Calculated properties

BaLaCuTe3 (space group Cmcm) by DFT-r2SCAN => r2SCAN Eg w/o SOC 1.03 eV
AlS (space group C2/m) by DFT-r2SCAN => r2SCAN Eg w/o SOC 2.05 eV
Ba5Nb2O10 (space group Cmc21) by DFT-r2SCAN => r2SCAN Eg w/o SOC 3.20 eV
Hg3SiO2F6 (space group P-3m1) by DFT-r2SCAN => r2SCAN Eg w/o SOC 2.59 eV
FrLiPbO3 (space group P21/m) by DFT-r2SCAN => r2SCAN Eg w/o SOC 1.66 eV
InGa2N3 (space group Cc) by DFT-r2SCAN => r2SCAN Eg w/o SOC 1.16 eV
Rb2Sc2HfTe6 (space group C2/m) by DFT-r2SCAN => r2SCAN Eg w/o SOC 0.80 eV
NaSr3Sb2H (space group Immm) by DFT-r2SCAN => r2SCAN Eg w/o SOC 1.24 eV
AsO2 (space group P-1) by DFT-r2SCAN => r2SCAN Eg w/o SOC 3.73 eV
Li3In(BO3)2 (space group P21/c) by DFT-r2SCAN => r2SCAN Eg w/o SOC 4.27 eV
GeH3Cl (space group Cmc21) by DFT-r2SCAN => r2SCAN Eg w/o SOC 5.14 eV
Y3ONTe2 (space group Pnma) by DFT-r2SCAN => r2SCAN Eg w/o SOC 1.44 eV
Ag7S2ClF2 (space group Imm2) by DFT-r2SCAN => r2SCAN Eg w/o SOC 0.63 eV
Li3AlAs2 (space group Ibam) by DFT-r2SCAN => r2SCAN Eg w/o SOC 1.54 eV
Cs2NaSnOF5 (space group I4mm) by DFT-r2SCAN => r2SCAN Eg w/o SOC 3.54 eV
NaAg(CN)2 (space group C2/c) by DFT-r2SCAN => r2SCAN Eg w/o SOC 2.83 eV